Formula & Space group & Theory & Superconducting temperature by anisotropic Eliashberg theory in r2SCAN [K] \\
\hline
ZrNiSb & #62 & anisotropic Eliashberg theory in r2SCAN & 0.0 \\
Ba₂Nb₅O₉ & #123 & anisotropic Eliashberg theory in r2SCAN & 1.7 \\
NaCaPtH₆ & #216 & anisotropic Eliashberg theory in r2SCAN & 1.3 \\
RuIrB₄ & #25 & anisotropic Eliashberg theory in r2SCAN & 23.5 \\